| Crystal | Space group | System | Functional | net spin moment [μB per atom] | measured |
|---|---|---|---|---|---|
| TiAl3O6 | R3 | - | RPBE | 0.10 | - |
| CoNi | R-3m | - | optB88-vdW | 1.12 | CoNi (Fm-3m): saturation moment per atom = 1.2 μB (extrapolated to 0 K and infinite field, magnetic induction) |
| iron phosphorus trisulfide | C2/m | - | DFT-LDA | 0.71 | - |
| magnesia | - | (110)-cut slab, ~12 Å thick, outermost Mg replaced by Cu | DFT (PBEsol) | 0.09 | - |